Compound	Space group	System	Method	Result
RhCo3Si4	R3, no. 146	Ge_Si (next to 6 Co, 1 Rh and 6 Si), 1 out of 16	PBE	lattice constant a 6.381 Å; lattice constant c 7.898 Å; mean distance from the doped site to its 13 nearest neighbours 2.637 Å; change in volume per atom 0.809 %
Ti3SnSe8	P-3m1	-	PBE+D3(BJ)	lattice constant a 7.241 Å; lattice constant c 5.835 Å; density 5.604 g/cm³; mean distance to the nearest neighbour 2.572 Å; mean spacing of the layers 5.835 Å